Crystal  Case  Method  Remark  Result
amorphous SiO2 surface bearing 4.1 OH groups per nm²  reaction [C6H5O3P]H* + HfCl4 → [C6H5O3P]HfCl3* + HCl at a full inhibitor layer of phenylphosphonic acid (bound by PhPO3H2 + OH* → PC6H6O3* + H2O; 3.4 per nm²), less one molecule per cell,, 1.45 nm² cell  r²SCAN+rVV10  not checked against measurements; one patch of a glass that a learned potential made; the slab has a lower form  E(separated products) − E(separated reactants) -1.12 eV
amorphous HfO2 surface bearing 6.7 OH groups per nm²  reaction O-H* + Si2H6 → O-SiH3* + SiH4, 1.19 nm² cell  optB88-vdW//r²SCAN+rVV10  not checked against measurements; one patch of a glass that a learned potential made  reaction energy from the separated reactants to the adsorbed products -1.56 eV; E(separated products) − E(separated reactants) -1.08 eV; energy required to desorb the gaseous product 0.48 eV
N-MoOCl3* on AlN(0001) (surface Al terminated by 75% NH2 and 25% NH3), formed by reaction of MoOCl4 with N-H* and elimination of HCl  reaction MoOCl3* + H2 → MoHOCl2* + HCl, 1.00 nm² cell  optB88-vdW//r²SCAN+rVV10  not checked against measurements; the polar slab has an unscreened field; the precursor's own reaction is doubtful  reaction energy from the separated reactants to the adsorbed products 0.47 eV; E(separated products) − E(separated reactants) 0.93 eV; energy required to desorb the gaseous product 0.47 eV
pristine W(110)  reaction [C6H5O3P]H* + Hf(NMe2)4 → [C6H5O3P]Hf(NMe2)3* + HNMe2 (Hf(NMe2)4 = tetrakis(dimethylamido)hafnium) at a full inhibitor layer of phenylphosphonic acid (bound by PhPO3H2 → PC6H6O3* + ½ H2; 2.0 per nm²), 1.48 nm² cell  rev-vdW-DF2//r²SCAN+rVV10  not checked against measurements; other bonds change too  reaction energy from the separated reactants to the adsorbed products -3.08 eV; E(separated products) − E(separated reactants) -2.87 eV
pristine Cu(110)  reaction MoO2Cl2 → MoO2Cl* + Cl*, 1.08 nm² cell  RPBE//r²SCAN+rVV10  not checked against measurements; a structure isn't fully relaxed  energy of the adsorbed products relative to the separated reactants, with surface annealing -0.63 eV
pristine Mo(110)  reaction C2F3O* + H2 → C2HF3O + H* at a full inhibitor layer of CF3COOH (bound by CF3COOH → C2OF3* + O* + ½ H2; 3.9 per nm²), 1.54 nm² cell  r²SCAN+rVV10  this method missed its lab check on layers' densities and losses  reaction energy from the separated reactants to the adsorbed products -0.67 eV; E(separated products) − E(separated reactants) 1.40 eV; energy required to desorb the gaseous product 2.07 eV
Si(100)-(2×1), with one Cl on each dimer atom  reaction Cl* + Si3H8 → SiH3* + SiH2(SiH3)Cl, 1.18 nm² cell  r²SCAN+rVV10  not checked against measurements; other bonds change too  reaction energy from the separated reactants to the adsorbed products -0.52 eV; E(separated products) − E(separated reactants) -0.23 eV; energy required to desorb the gaseous product 0.29 eV
(2×1)-reconstructed Si0.5Ge0.5(100) with each dimer atom capped by one H  reaction Si-H* + PH2(tBu) → Si-PH(tBu)* + H2 (PH2(tBu) = (tert-butyl)phosphine), 1.22 nm² cell  ωB97M-V//r²SCAN+rVV10  not checked against measurements; one random arrangement of the alloy; the gaseous product is hardly bound there  reaction energy from the separated reactants to the adsorbed products -0.10 eV
Ru(0001), with a quarter layer of O in hcp hollows (2×2)  reaction HfCl4 → HfCl3* + Cl* at a full inhibitor layer of aniline (bound by aniline → C6H6N* + ½ H2; 4.0 per nm²), less one molecule per cell,, 1.76 nm² cell  r²SCAN+rVV10  not checked against measurements  reaction energy from the separated reactants to the adsorbed products -2.72 eV
hydroxylated m-ZrO2(-111) slab carrying 4.5 bridging OH per nm²  reaction [C2H5O]* + MoCl5 → Cl* + [C2H5O]MoCl4 at a full inhibitor layer of ethanol (bound by EtOH + OH* → C2H5O* + H2O; 4.5 per nm²), 1.33 nm² cell  HSE06-D3(BJ)//r²SCAN+rVV10  not checked against measurements  E(separated products) − E(separated reactants) -0.67 eV
wurtzite CoO(0001) with 5.7 bridging OH per nm² (a model of cobalt's native oxide), carrying the product of Ru(dmbd)(CO)3 → Ru(dmbd)(CO)2* + CO  reaction Ru(dmbd)(CO)2* + H2 → Ru(dmbd)(CO)(H2)* + CO, 1.40 nm² cell  optB88-vdW//r²SCAN+rVV10  not checked against measurements; other bonds change too; this method nearly closes the oxide's gap  reaction energy from the separated reactants to the adsorbed products 0.50 eV; E(separated products) − E(separated reactants) 1.42 eV; energy required to desorb the gaseous product 0.92 eV
pristine Pt(111)  reaction C4H9S* → C4H8 + SH* at a full inhibitor layer of butanethiol (bound by BuSH → C4H9S* + ½ H2; 5.4 per nm²), 1.67 nm² cell  RPBE//r²SCAN+rVV10  r2SCAN+rVV10 missed its lab check on layers' densities and losses; the reference surface relaxed to a lower form  ΔEr (gaseous product desorbed) -0.22 eV
bare TiN(100) surface  reaction MoCl5 → MoCl4* + Cl* at a full inhibitor layer of acetone (bound by acetone → C3H5O* + ½ H2; 3.4 per nm²), 1.78 nm² cell  rev-vdW-DF2//r²SCAN+rVV10  not checked against measurements  reaction energy from the separated reactants to the adsorbed products -2.95 eV
fully OH-covered 4H-SiC(0001) with one OH on each top Si site  reaction O-H* + HfCp(NMe2)3 → O-Hf(C5H5)(NMe2)2* + HNMe2 (HfCp(NMe2)3 = (cyclopentadienyl)tris(dimethylamido)hafnium), 0.98 nm² cell  HSE06-D3(BJ)//r²SCAN+rVV10  not checked against measurements; on the hexagonally stacked one of this polytype's two terraces  E(separated products) − E(separated reactants) -0.93 eV; overall reaction energy, separated reactants to separated products (annealed surface) -1.06 eV
amorphous Si3N4 with 4.3 NH2 and 4.3 NH per nm², carrying the product of CoCp(CO)2 → Co(C5H5)(CO)* + CO  reaction Co(C5H5)(CO)* + H2 → CoH(CO)* + CpH, 1.16 nm² cell  HSE06-D3(BJ)//r²SCAN+rVV10  not checked against measurements; its edge-sharing tetrahedra may be unusually reactive; one patch of a glass that a learned potential made; the precursor's own reaction is doubtful; the reference surface relaxed to a lower form; the slab has a lower form  reaction energy from the separated reactants to the adsorbed products 0.67 eV; E(separated products) − E(separated reactants) 1.14 eV; overall reaction energy, separated reactants to separated products (annealed surface) 1.09 eV; energy required to desorb the gaseous product 0.47 eV
amorphous MoO3 with 4.1 OH per nm² (a model of molybdenum's native oxide), carrying the product of Ru(chd)(CO)3 → Ru(chd)(CO)2* + CO  reaction Ru(chd)(CO)2* + H2 → RuH(chd)(CO)2* + H* (with that H on an atom that held the fragment), 1.46 nm² cell  optB88-vdW//r²SCAN+rVV10  not checked against measurements; one patch of a glass that a learned potential made; the precursor's own reaction is doubtful  reaction energy from the separated reactants to the adsorbed products -0.44 eV
a-Al2O3 (7.2 OH/nm²) bearing O-Ru(C6H6)(chd·H)* formed by O-H* + Ru(C6H6)(chd) → O-Ru(C6H6)(chd·H)*  reaction Ru(C6H6)(chd·H)* + H2 → Ru(chd·H)(H2)* + C6H6 (with the co-reactant's H-H bond parted), 1.11 nm² cell  r²SCAN+rVV10  not checked against measurements; one patch of a glass that a learned potential made; the slab has a lower form  E(separated products) − E(separated reactants) 0.62 eV
bare C54-phase TiSi2(001)  reaction C4H10O3P* + H2O → BuPO3H2 + OH* at a full inhibitor layer of butylphosphonic acid (bound by BuPO3H2 → PC4H10O3* + H*; 3.8 per nm²), 1.57 nm² cell  RPBE//r²SCAN+rVV10  r2SCAN+rVV10 missed its lab check on layers' densities and losses; the slab has a lower form  reaction energy from the separated reactants to the adsorbed products 0.74 eV; E(separated products) − E(separated reactants) 0.97 eV; energy required to desorb the gaseous product 0.23 eV
bare Co(0001)  reaction Hf(OiPr)4 → C12H27HfO4* + H* (by C-H scission; Hf(OiPr)4 = tetraisopropoxohafnium), 1.47 nm² cell  rev-vdW-DF2//r²SCAN+rVV10  not checked against measurements  reaction energy from the separated reactants to the adsorbed products -1.56 eV
distorted bare cubic TaN(100) surface  reaction MoO2Cl2 → MoO2Cl* + Cl* at a full inhibitor layer of pyridine (bound by pyridine → C5H4N* + ½ H2; 5.2 per nm²), less one molecule per cell,, 1.54 nm² cell  r²SCAN+rVV10  not checked against measurements; the ideal slab's distortion is peculiar to this cell  reaction energy from the separated reactants to the adsorbed products -3.33 eV